DFT results

BeCdHgTe3 (#8); HSE06; shortest interatomic distance 2.429 Å
B4TeSe3S4 (P1); rVV10; me* 1.47 m_e
PtPdIn (C2/m), (010) surface, 8.2 Å film; r2SCAN+SOC; mean density of states in a window of roughly ±0.2 eV centred on EF 0.455 states/eV per atom
HfCoSn (#190), neutral Sn_Co center (10-fold site), 36-atom cell; HISS; mean density of states in a window of roughly ±0.4 eV centred on EF 0.214 states/eV per atom
Co2AgAl3 (#123), neutral Al_Co center, 24-atom cell, from the pure elements; SevenNet-l3i5 (machine-learned potential); formation energy 1.71 eV
Mg3Nb2O8 (#12); TM; calculated largest spacing between adjacent energy levels near the Fermi level 4.503 eV; calculated occupied-unoccupied gap 4.503 eV
Fe3Pt4Cu (P4/mmm); PBEsol+DMFT; maximum PM-phase persistent d-shell moment 2.585 Bohr magnetons; largest instantaneous d-shell magnetic moment 2.818 Bohr magnetons
Ba4TeI4 (110) (#12), 9.2 Å film; HISS+SOC (remark: doubtful: this k-mesh is coarse for a metal); conduction band minimum below the vacuum level 2.48 eV
YFeGe2 (#166); r2SCAN (remark: not the ground state; doubtful); V/N 18.3 Å³/atom
IrAlO4 (#109); PBEsol; V/N 9.7 Å³/atom
BaGaGe (#194), Ca_Ba center (site 2 of 2), 1 in 12; r2SCAN; mean density of states in a window of roughly ±0.4 eV centred on EF 0.405 states/eV per atom
Ni5AuAgIn5 (#8), Cu_Ni center (site 1 of 3), 1 in 15; r2SCAN; lattice parameter a 9.012 Å; b-axis length 5.372 Å; lattice parameter c 8.785 Å; average distance from the dopant site to its 10 nearest neighbors 2.681 Å; volumetric strain based on volume per atom 0.354 %
LaRh2 (P63/mmc), (10-10) surface, 4.6 Å film; HSE06; calculated bandgap energy 0.00 eV; vs observed: bulk LaRh2 (Fd-3m): band gap = 0 eV (a metal, no gap)
Fe2Pt9Au (#123); r2SCAN; lattice parameter a 3.909 Å; lattice parameter c 11.82 Å
IrPt4Ni5 (P4/mmm); r2SCAN; V/N 13.0 Å³/atom
Sc3Ir2Cu (#65), neutral V_Sc center (14-fold site), 24-atom cell, from the pure elements; r2SCAN; formation energy 3.69 eV